Calculated properties

Crystal & System & Functional & Remark & Result \\
\hline
missing oxygen atom near the interface of o-Hf$_{0.5}$Zr$_{0.5}$O$_{2}$(100) on a-SiO$_{2}$ & 1.9 Å into the a-SiO$_{2}$ from interface 1 & HISS & one site in one model; shallow levels aren't counted; the defect moves or rebonds away from this site; a nearby site is lower; a lower state of another sort isn't counted & thermodynamically stable charge state at E$_{F}$ = E$_{VBM}$ of orthorhombic Hf$_{0.5}$Zr$_{0.5}$O$_{2}$ 2 e; thermodynamically stable charge state at E$_{F}$ = E$_{CBM}$ of orthorhombic Hf$_{0.5}$Zr$_{0.5}$O$_{2}$ 0.00 e \\
pristine ($\bar{1}$11) facet of m-HfO$_{2}$ & surface Hf atom (bonded to 6 O, and to O of the adsorbate; 1.4 Å below the adsorbate-free surface's top heavy atom) beside adsorbed atomic O, adsorbed at an areal density of 0.76/nm² & PBEsol ΔSCF on r2SCAN+rVV10 geometries & its lab check passed, but had no case like this; its calibration, in a metal, may not carry over; less sure for a transition metal in a compound & Hf 4f7/2 binding energy (referenced to the vacuum level of the adsorbate-free surface, calibrated to one measured line) 21.51 eV \\
amorphous 3:2:1 indium-gallium-zinc oxide & Ga atom (bonded to 5 O; 3.15 Å from the defect) at interstitial H (charge +1; as a hydroxyl; nearest metals Ga at 2.4 Å, In at 2.6 Å, Ga at 2.7 Å, Ga at 3.1 Å and Ga at 3.2 Å) & HSE06 on r2SCAN geometries & such values missed their lab check; a learned potential made the glass; includes a lasting rearrangement of the glass; the sign means little, as η is near 1 & NQCC C_Q for Ga-71 -4.9 MHz \\
amorphous 1:2:1 indium-gallium-zinc oxide & O atom (bonded to 2 Ga and 1 Zn; 2.99 Å from the defect) at an O vacancy holding one H (charge +1; as H on metal; the missing O was bonded to 1 In and 2 Ga; nearest metals Ga at 1.8 Å, Ga at 2.2 Å, In at 3.3 Å, In at 3.4 Å and Ga at 3.5 Å) & r2SCAN meta-GGA & such values missed their lab check; a learned potential made the glass & electric quadrupole coupling constant C_Q of the O-17 nucleus 3.97 MHz; asymmetry parameter η of the electric field gradient tensor 0.46 \\